Simulation summary

## Ti2PtPdGa2 (P-6m2, #187), pressurized to 12 GPa
DFT-HSE06 results
remark: without LO-TO splitting
maximum zone-center phonon frequency (no LO-TO splitting): 333 1/cm